When a sheet of ScGe2SbS5 (+1% biaxial strain in its plane) is calculated with DFT (PBE), the mean distance to the nearest neighbour is 2.656 Å, the height between the outermost atoms is 12.36 Å, the shortest distance from Sc to its first shell of neighbours is 2.504 Å and the longest distance from Sc to its first shell of neighbours is 2.800 Å.
When a sheet of In2S3 is calculated with DFT (PBE), the mean distance to the nearest neighbour is 2.602 Å, the height between the outermost atoms is 6.065 Å, the lattice constant a is 3.844 Å and the mean distance from the In site to its 6 nearest neighbours is 2.698 Å.
When ordered Ba0.5Ca0.5TiO3 in P4/mmm ((110)-plane biaxial strain: +4.5%, cell clamped out of plane) is calculated with DFT (r2SCAN), the mean distance to the nearest neighbour is 2.163 Å, the shortest distance from O to its first shell of neighbours is 1.963 Å and the longest distance from O to its first shell of neighbours is 2.138 Å.
We ran DFT (LDA) on ScGaAlInO6 in R3 (+1.5% strain along the [0001] axis, no transverse cell relaxation) and found that its mean distance to the nearest neighbour is 1.955 Å, its shortest distance from O to its first shell of neighbours is 1.909 Å and its longest distance from O to its first shell of neighbours is 2.269 Å.
We ran DFT (PBEsol) on Sn2CGe in R3m (+2% strain along the [1-100] axis, no transverse cell relaxation) and found that its mean distance to the nearest neighbour is 2.324 Å, its shortest distance from Sn to its first shell of neighbours is 2.201 Å and its longest distance from Sn to its first shell of neighbours is 2.371 Å.
We ran DFT (PBEsol) on ordered Mg0.75Cd0.25O in C2/m (fixed Mg3ZnO4 cell) and found that its mean distance to the nearest neighbour is 2.054 Å and its mean distance from the Cd site to its 6 nearest neighbours is 2.230 Å.
When TaNb2CN2 in Imm2 ((001)-plane biaxial strain: +3%, cell clamped out of plane) is calculated with DFT (r2SCAN), the mean distance to the nearest neighbour is 2.214 Å, the shortest distance from C to its first shell of neighbours is 2.154 Å and the longest distance from C to its first shell of neighbours is 2.261 Å.
When SnSi2 in I-4m2 ((001)-plane biaxial strain: -2.25%, cell clamped out of plane) is calculated with DFT (PBEsol), the mean distance to the nearest neighbour is 2.448 Å, the shortest distance from Sn to its first shell of neighbours is 2.526 Å and the longest distance from Sn to its first shell of neighbours is 2.536 Å.
We ran DFT (PBE) on Ta3NbAl4 in I4/mmm (on the lattice of Ta3NbRu4) and found that its mean distance to the nearest neighbour is 2.759 Å and its mean distance from the Al site to its 13 nearest neighbours is 2.904 Å.
When ordered Hf0.4Ti0.6N in Immm ((001)-plane biaxial strain: +1.6%, cell clamped out of plane) is calculated with DFT (r2SCAN), the mean distance to the nearest neighbour is 2.171 Å, the shortest distance from Hf to its first shell of neighbours is 2.187 Å and the longest distance from Hf to its first shell of neighbours is 2.262 Å.
When BiSb3Se2Te4 in R3m (-4.5% biaxial strain in the (0001) plane, other dimensions held) is calculated with PBE+D3(BJ), the mean distance to the nearest neighbour is 2.944 Å, the shortest distance from Bi to its first shell of neighbours is 2.993 Å and the longest distance from Bi to its first shell of neighbours is 3.005 Å.
We ran DFT (r2SCAN) on Ta4NbCr3C4 in Pm (under +1.8% shear between [001] and [010]) and found that its mean distance to the nearest neighbour is 2.059 Å, its shortest distance from Cr to its first shell of neighbours is 1.998 Å and its longest distance from Cr to its first shell of neighbours is 2.043 Å.